How well do first-principles methods describe LiAlSi2O6 (C2/c)?

Lattice thermal conductivity at 300 K: calculated: Boltzmann equation in r2SCAN 4.66 W/(m K); r2SCAN meta-GGA 4.7 W/(m K) | experiment: 5.65 W/(m K) (thermal conductivity, spodumene, 298 K, natural)
Transverse speed of sound: calculated: r2SCAN meta-GGA 5.19 km/s | experiment: 4813 m/s, or 4.813 km/s (spodumene, isotropic Voigt-Reuss-Hill average from single-crystal elastic constants)
Longitudinal speed of sound: calculated: r2SCAN meta-GGA 9.07 km/s | experiment: 8410 m/s, or 8.41 km/s (spodumene, isotropic Voigt-Reuss-Hill average from single-crystal elastic constants)